First-principles data

IrNiCuAl (F4̄3m, No. 216) by r²SCAN+rVV10 => V/N 12 Å³/atom
1T-titanium(IV) sulfide, shear strain of +2.25% between the [112̄0] and [11̄00] directions by rVV10 (remark: without LO-TO splitting) => highest phonon wavenumber at q = 0 (without LO–TO splitting) 349 1/cm
SrBiBS₄ (C2/m, No. 12) by r²SCAN+D3(BJ)-ATM => one-third of the trace of the high-frequency dielectric tensor 6.135, long-wavelength index of refraction (isotropic average) 2.477
LiNbO3-type ZnGeO3 (R3c) by MS-PBEl => V/N 10 Å³/atom
BaYCuSe₃ (Cmcm, No. 63) by DFT-HSE06 => E_f -1.8 eV atom⁻¹
CoNi2 (I4/mmm), -0.5% biaxial strain in the (001) plane by DFT-r2SCAN => lowest q = 0 optical phonon frequency ν_opt (minus sign if imaginary) 183.8 1/cm
SrCu₂O₂ (I4₁/amd, No. 141) by DFT-PBEsol => bulk elastic modulus 84 GPa
NaLi₂As (R3m, No. 160) by DFT-PBEsol => bulk elastic modulus 23 GPa
Ba₃MoO₆ (C2/m, No. 12), (010) plane strained biaxially by -1% by DFT-r2SCAN (remark: without LO-TO splitting) => highest phonon wavenumber at q = 0 (without LO–TO splitting) 767 1/cm
Li₂TlAlSe₄ (I4̄, No. 82) by PET-OMAD-S (machine-learned potential) => E_f -0.8 eV atom⁻¹
Ti₂InS (R3m, No. 160) by DFT-r2SCAN => lowest q = 0 optical phonon frequency ν_opt (minus sign if imaginary) 88.51 1/cm
IrTeCl (P3m1, No. 156) by PET-MAD-S 1.6+D3(BJ) (machine-learned potential) => E_f -0.4 eV atom⁻¹